According to r2SCAN+rVV10, RbCaHgCl5 in C2/c has a mean Bader basin volume (Rb) of 28.7 Å³, a mean Bader basin volume (Ca) of 13.1 Å³, a mean Bader basin volume (Hg) of 25.2 Å³ and a mean Bader basin volume (Cl) of 35.0 Å³.
According to r2SCAN+rVV10, K4Ru2OBr10 in I4/mmm has a formation energy of -1.23 eV per atom.
At the r2SCAN+rVV10 level, Tl₃InGa₂I₆ in #12 shows a mean Bader charge (Tl) of 0.57 e, a mean Bader charge (In) of 0.63 e, a mean Bader charge (Ga) of 0.57 e and a mean Bader charge (I) of -0.58 e.
At the r2SCAN level, Ce₂PS in #141 shows a mean Bader basin volume (Ce) of 21.5 Å³, a mean Bader basin volume (P) of 30.8 Å³ and a mean Bader basin volume (S) of 28.0 Å³.
At the r2SCAN level, La3Pt2Ga4 in C2/m shows an electrons per atom (filled shells, Ga 4s) of 1.1, a band centre from the Fermi level (filled shells, Ga 4s) of -6.45 eV, an electrons per atom (filled shells, Ga 4p) of 2.1 and a band centre from the Fermi level (filled shells, Ga 4p) of -2.43 eV.
According to r2SCAN, BaSrPtO₃ in #12 has a hole mass (along b) of 0.85 m_e, a hole mass (along c) of 3.5 m_e and a hole mass (normal to the bc plane) of 32 m_e.
At the r2SCAN+rVV10 level, Na₂Ag₂HgCl₆ in #12 shows a volume of 22.9 Å³ per atom.
According to r2SCAN, Zr₂AsN in #194 has a states at the Fermi level of 0.17 per eV per atom.
According to r2SCAN, Ba₂MgAg₄Ge₃ in #115 has a formation energy of -0.30 eV per atom.
According to r2SCAN+rVV10, Cs₄GaI₅ in #79 has an energy above hull of 97 meV/atom, a cohesive energy of 2.78 eV/atom, a density of 3.92 g/cm³ and a formation energy with spin-orbit coupling of -1.428 eV/atom.
At the r2SCAN level, La₄In₅ in #193 shows a reflectance (450 nm) of 55 %, a reflectance (550 nm) of 64 %, a reflectance (633 nm) of 65 % and a reflectance (650 nm) of 65 %.
According to r2SCAN, La₂Pd₃GaAl₄ in #115 has a field gradient Vzz (La) of 6.62 ×10²¹ V/m², a field gradient's asymmetry (La) of 0.44, a quadrupole coupling size (La) of 33.0 MHz, a highest NQR line (La) of 6.92 MHz, a field gradient Vzz (Ga) of -7.53 ×10²¹ V/m² and a field gradient's asymmetry (Ga) of 0.00.
At the r2SCAN level, Hf₄Cr₄Si₇ in #139 shows a volume of 14.9 Å³ per atom.
According to r2SCAN, SrCd₃O₄ in #65 has a nearest neighbours (Cd–O) of 2.34 Å and a nearest neighbours (Sr–O) of 2.46 Å.
At the r2SCAN+rVV10 level, Ba2Ca2Bi2O in I4/mmm shows a nearest neighbours (Ca–O) of 2.47 Å, a nearest neighbours (Ba–O) of 2.92 Å and a nearest neighbours (Ca–Bi) of 3.36 Å.
At the r2SCAN level, BaAl2 in P4/nmm shows an elastic constant (C11) of 60.0 GPa, an elastic constant (C12) of -0.2 GPa, an elastic constant (C13) of 20.6 GPa, an elastic constant (C33) of 33.8 GPa, an elastic constant (C44) of 18.5 GPa and an elastic constant (C66) of 35.8 GPa.